Simulation summary

crystal & symmetry & functional & energy relative to the P-3m1 order with 14% unlike pairs [meV/atom] \\
\hline
ordered W₀.₅Mo₀.₅B₂ & P6₃mc & MACE-MPA-0 (machine-learned potential) & 3.259 \\